DFT results

Formula & System & Functional & Remark & ¹¹⁵In nuclear quadrupole coupling constant (C_Q) [MHz] \\
\hline
amorphous-phase InGaZnO$_4$ & In atom (bonded to 4 O; to 5 O without the defect; 1.91 Å from the defect) at an O vacancy (charge 0; the missing O was bonded to 2 In and 1 Ga; nearest metals In at 1.9 Å, In at 1.9 Å, Ga at 3.0 Å, In at 3.1 Å and Ga at 3.5 Å) & HSE06 on r²SCAN geometries & such values missed their lab check, which had only other elements; a learned potential made the glass & 174 \\